DFT results

formula	system	functional	remark	log10(R_Cu(111)/R_HfO$_2$) for uptake at 150 °C	log10(R_Cu(111)/R_HfO$_2$) for uptake at 250 °C	log10(R_Cu(111)/R_HfO$_2$) for uptake at 350 °C
bare Cu(111) versus amorphous HfO2 with 6.7 OH per nm²	initial uptake of HfCl4 after the inhibitor butylphosphonic acid (100 Pa; a layer with a one-molecule gap in each cell wherever it stays), precursor at 10 Pa	transition-state theory on rev-vdW-DF2//r²SCAN+rVV10 (no better than guessing on published processes)	this method missed its lab check on sticking probabilities; first steps on ideal surfaces, not a film's selectivity; one patch of a glass that a learned potential made; this approach missed its lab check on selectivity; uptake on Cu(111) is rough; uptake on HfO2 may be too high	-13.9	-12.1	-10.9